| compound | symmetry | expt. | method | remark | C12 [GPa] |
|---|---|---|---|---|---|
| fcc Ir | Fm-3m | C12 242 GPa (single crystal, 300 K) | DFT (PBEsol) | doubtful | 262.4 |